Calculated properties

Crystal; System; Method; Remark; Result
vacant O site with NH introduced, near the interface of amorphous Al2O3 on amorphous InGa3Zn2O8; 0.7 Å into the a-Al2O3 from interface 1; HISS; "one site in one model; a metastable level in HSE06; the glass itself may hold the carrier; includes a wider rearrangement of the stack; the same calculation in HSE06 missed its lab check"; "transition level above valence band of amorphous InGa3Zn2O8 (+2/+1) 2.94 eV; transition level above valence band of amorphous InGa3Zn2O8 (+1/0) 0.89 eV"
Ga-site W near the a-HfO2/a-InGa3Zn2O8 interface; 5.8 Å into the a-InGa3Zn2O8 from interface 1; HSE06 hybrid DFT; "one site in one model; one charge is only metastable; the glass itself may hold the carrier; includes a wider rearrangement of the stack; this method missed its lab check"; transition level above valence band of amorphous InGa3Zn2O8 (+3/+2) 2.96 eV